| Compound | System | Functional | Remark | Result |
|---|---|---|---|---|
| gaseous WO(NMe2)2 | name: bis(dimethylamido)oxotungsten | r2SCAN-D4//ωB97X-D3(BJ) | not checked against measurements | vertical ionization energy 6.15 eV; adiabatic ionization energy 6.12 eV; adiabatic electron affinity 0.25 eV; anion vertical detachment energy 0.94 eV |
| Ge + Xe system (two neutral atoms in free space) | zero of energy at infinitely separated atoms, lowest electronic state obtained | scalar-relativistic ωB97M-V | not checked against measurements | interaction energy (2.2 Å apart) 2.229 eV; interaction energy (2.4 Å apart) 0.932 eV; interaction energy (2.6 Å apart) 0.312 eV; interaction energy (2.8 Å apart) 0.031 eV; interaction energy (3 Å apart) -0.081 eV |
| amorphous mixed oxide of indium, gallium and zinc in the atomic proportions 10:1:1 | random O atom, defect-free | LAK with a full core hole on r2SCAN geometries | such values missed their lab check; a learned potential made the glass | onset of the O K-edge absorption (where the cross-section reaches 0.25 Mb, with 1 eV broadening, calibrated to ZnO's measured peak, mean over the 5 sites where it's bonded to 3 In and 1 Ga) 531.97 eV; onset of the O K-edge absorption (where the cross-section reaches 0.25 Mb, with 1 eV broadening, calibrated to ZnO's measured peak, mean over the 4 sites where it's bonded to 3 In and 1 Zn) 531.56 eV; onset of the O K-edge absorption (where the cross-section reaches 0.25 Mb, with 1 eV broadening, calibrated to ZnO's measured peak, mean over the 8 sites where it's bonded to 4 In) 531.40 eV; centroid of the O K-edge absorption (over 528 to 548 eV, with 1 eV broadening, calibrated to ZnO's measured peak, mean over 32 sites) 538.29 eV; centroid of the O K-edge absorption (over 528 to 548 eV, with 1 eV broadening, calibrated to ZnO's measured peak, lowest of 32 sites) 537.77 eV; centroid of the O K-edge absorption (over 528 to 548 eV, with 1 eV broadening, calibrated to ZnO's measured peak, highest of 32 sites) 538.86 eV |
| amorphous indium-zinc oxide (1:1 In:Zn) | O atom (bonded to 4 Zn; 2.42 Å from the defect) at interstitial H (charge -1; as H on metal; nearest metals In at 1.8 Å, Zn at 1.9 Å, In at 2.5 Å, In at 2.8 Å and Zn at 2.8 Å) | HSE06 on r2SCAN geometries | such values missed their lab check; a learned potential made the glass; usually not the lowest form at this charge | quadrupole coupling C_Q of ¹⁷O 2.72 MHz |